First-principles data

wurtzite GaN in P63mc, Fe on Ga's site next to S on N's site, charge 0, spin 2, about Cs symmetry, nucleus: Fe with 3 N at 1.97 to 2.05 Å and 1 S at 2.29 Å, part of the defect and with the most spin
functional: DD-PBE0 on HSE06 geometries
remark: transition-metal guests' couplings missed their lab check; the orbital term is left out, and may be large
isotropic ⁵⁷Fe hyperfine coupling a: -8.30 MHz
axial ⁵⁷Fe hyperfine coupling b (A∥ = a + 2b): 5.55 MHz